ordered SnSe0.25S0.75 (space group Cm, monoclinic) by CHGNet 0.3.0 (machine-learned potential) → energy of mixing from SnS and SnSe in the I4/m structure -2.225 meV/atom